{"formula": "ZrHfS₄", "sg": "P2/m, #10", "case": "-1% uniaxial deformation along [010]", "xc": "SevenNet-0+D3(BJ) (machine-learned potential)", "cell volume per atom [Å3/atom]": 21.5}
{"formula": "delafossite CuYO₂", "sg": "R3̄m, #166", "case": "under biaxial strain of +1% in the (112̄0) plane", "xc": "r2SCAN", "remark": "without LO-TO splitting", "ω_max(Γ) [cm⁻¹]": 663}
{"formula": "ZrNaAsO₅", "sg": "C2/c, #15", "xc": "PBEsol", "polycrystalline shear modulus in the Voigt-Reuss-Hill approximation [GPa]": 37.89, "polycrystalline Young's modulus (Hill) [GPa]": 95.41, "ν_VRH": 0.259, "longitudinal acoustic velocity (polycrystalline average) [km/s]": 5.324, "vt (polycrystal) [km/s]": 3.037}
{"formula": "Ga₂InCo₄Mn", "sg": "Pmmm, #47", "xc": "PBEsol+DMFT", "largest persistent d-electron local moment in the paramagnet [μB]": 3.284, "max. d-shell μ_inst [μB]": 3.497}